Calculated properties

[DFT-r2SCAN] rhombohedral AgAsS2O8 (space group R-3): bulk-to-shear modulus ratio = 2.04, P-wave velocity VP = 4.19 km s⁻¹, S-wave velocity VS = 2.28 km s⁻¹, average sound speed v_avg = 2.54 km s⁻¹, characteristic Debye temperature Θ = 329 K, amorphous limit of the lattice thermal conductivity = 0.92 W/m-K
[DFT-r2SCAN] orthorhombic Sr3Mo2N6 (space group Imm2): bulk-to-shear modulus ratio = 2.14, P-wave velocity VP = 4.50 km s⁻¹, S-wave velocity VS = 2.42 km s⁻¹, average sound speed v_avg = 2.70 km s⁻¹, characteristic Debye temperature Θ = 319 K, amorphous limit of the lattice thermal conductivity = 0.82 W/m-K
[DFT-r2SCAN] Aurivillius-phase SrBi2Ta2O9 (space group Cmc21): bulk-to-shear modulus ratio = 1.26, P-wave velocity VP = 4.54 km s⁻¹, S-wave velocity VS = 2.82 km s⁻¹, average sound speed v_avg = 3.11 km s⁻¹, characteristic Debye temperature Θ = 385 K, amorphous limit of the lattice thermal conductivity = 0.98 W/m-K
[DFT-r2SCAN] Ba2Mg(BO3)2 (space group R-3m): bulk-to-shear modulus ratio = 3.58, P-wave velocity VP = 5.18 km s⁻¹, S-wave velocity VS = 2.34 km s⁻¹, average sound speed v_avg = 2.64 km s⁻¹, characteristic Debye temperature Θ = 339 K, amorphous limit of the lattice thermal conductivity = 1.0 W/m-K
[DFT-r2SCAN] SrYAl6 (space group Pmm2) (remark: metallic, and in good metals electrons carry most of the heat): bulk-to-shear modulus ratio = 1.67, P-wave velocity VP = 5.74 km s⁻¹, S-wave velocity VS = 3.31 km s⁻¹, average sound speed v_avg = 3.68 km s⁻¹, characteristic Debye temperature Θ = 395 K, amorphous limit of the lattice thermal conductivity = 0.89 W/m-K
[DFT-r2SCAN] tetragonal Ba2Nd2Cu2Ti2O11 (space group P4/mmm): bulk-to-shear modulus ratio = 1.76, P-wave velocity VP = 6.25 km s⁻¹, S-wave velocity VS = 3.55 km s⁻¹, average sound speed v_avg = 3.95 km s⁻¹, characteristic Debye temperature Θ = 504 K, amorphous limit of the lattice thermal conductivity = 1.4 W/m-K
[DFT-r2SCAN] monoclinic LaNi3PdGa (space group P2/m) (remark: metallic, and in good metals electrons carry most of the heat): bulk-to-shear modulus ratio = 2.44, P-wave velocity VP = 4.89 km s⁻¹, S-wave velocity VS = 2.52 km s⁻¹, average sound speed v_avg = 2.82 km s⁻¹, characteristic Debye temperature Θ = 336 K, amorphous limit of the lattice thermal conductivity = 0.89 W/m-K
[DFT-r2SCAN] orthorhombic VWCr (space group Cmcm) (remark: metallic, and in good metals electrons carry most of the heat): bulk-to-shear modulus ratio = 2.41, P-wave velocity VP = 5.90 km s⁻¹, S-wave velocity VS = 3.05 km s⁻¹, average sound speed v_avg = 3.41 km s⁻¹, characteristic Debye temperature Θ = 426 K, amorphous limit of the lattice thermal conductivity = 1.2 W/m-K
[DFT-r2SCAN] tetragonal Hf4NiCu (space group P4/mmm) (remark: metallic, and in good metals electrons carry most of the heat): bulk-to-shear modulus ratio = 2.22, P-wave velocity VP = 4.06 km s⁻¹, S-wave velocity VS = 2.15 km s⁻¹, average sound speed v_avg = 2.40 km s⁻¹, characteristic Debye temperature Θ = 272 K, amorphous limit of the lattice thermal conductivity = 0.67 W/m-K
[DFT-r2SCAN] hexagonal IrNb3S6 (space group P6322) (remark: metallic, and in good metals electrons carry most of the heat): bulk-to-shear modulus ratio = 1.43, P-wave velocity VP = 5.92 km s⁻¹, S-wave velocity VS = 3.56 km s⁻¹, average sound speed v_avg = 3.94 km s⁻¹, characteristic Debye temperature Θ = 453 K, amorphous limit of the lattice thermal conductivity = 1.1 W/m-K
[DFT-r2SCAN] γ-ZrH (remark: metallic, and in good metals electrons carry most of the heat): bulk-to-shear modulus ratio = 3.08, P-wave velocity VP = 5.42 km s⁻¹, S-wave velocity VS = 2.58 km s⁻¹, average sound speed v_avg = 2.90 km s⁻¹, characteristic Debye temperature Θ = 366 K, amorphous limit of the lattice thermal conductivity = 1.1 W/m-K
[DFT-r2SCAN] orthorhombic YSc3 (space group Imm2) (remark: metallic, and in good metals electrons carry most of the heat): bulk-to-shear modulus ratio = 1.56, P-wave velocity VP = 5.26 km s⁻¹, S-wave velocity VS = 3.09 km s⁻¹, average sound speed v_avg = 3.43 km s⁻¹, characteristic Debye temperature Θ = 340 K, amorphous limit of the lattice thermal conductivity = 0.71 W/m-K
[DFT-r2SCAN] orthorhombic LaCoZr2N4 (space group Cmcm) (remark: metallic, and in good metals electrons carry most of the heat): bulk-to-shear modulus ratio = 1.73, P-wave velocity VP = 7.10 km s⁻¹, S-wave velocity VS = 4.05 km s⁻¹, average sound speed v_avg = 4.51 km s⁻¹, characteristic Debye temperature Θ = 573 K, amorphous limit of the lattice thermal conductivity = 1.5 W/m-K
[DFT-r2SCAN] tetragonal MgCo2Al (space group P4/mmm) (remark: metallic, and in good metals electrons carry most of the heat): bulk-to-shear modulus ratio = 1.10, P-wave velocity VP = 6.09 km s⁻¹, S-wave velocity VS = 3.90 km s⁻¹, average sound speed v_avg = 4.29 km s⁻¹, characteristic Debye temperature Θ = 543 K, amorphous limit of the lattice thermal conductivity = 1.4 W/m-K
[DFT-r2SCAN] tetragonal SrZnAsF (space group P4/nmm): bulk-to-shear modulus ratio = 1.75, P-wave velocity VP = 4.46 km s⁻¹, S-wave velocity VS = 2.54 km s⁻¹, average sound speed v_avg = 2.82 km s⁻¹, characteristic Debye temperature Θ = 314 K, amorphous limit of the lattice thermal conductivity = 0.74 W/m-K
[DFT-r2SCAN] La4Pb3 (space group I-43d) (remark: metallic, and in good metals electrons carry most of the heat): bulk-to-shear modulus ratio = 1.73, P-wave velocity VP = 3.21 km s⁻¹, S-wave velocity VS = 1.84 km s⁻¹, average sound speed v_avg = 2.04 km s⁻¹, characteristic Debye temperature Θ = 186 K, amorphous limit of the lattice thermal conductivity = 0.36 W/m-K